Computed values

hexagonal CrNi<sub>3</sub> (space group P-6m2) | MEAM (force field) (remark: without LO-TO splitting) | highest phonon wavenumber at q = 0 (without LO–TO splitting) 281 cm^-1